initially bare diamond(100), with symmetric dimers (2×1), after adsorbing 15.8 HF per nm², surface unit cell of 1.01 nm² by r²SCAN+rVV10 (remark: from a provisional projection; r2SCAN+rVV10's magnetism here may be an artefact) => arithmetic mean of the H-F ICOHP over added H atoms bonded to 1 F -8.94 eV, average H–F ICOBI of added H atoms coordinated to 1 F 0.61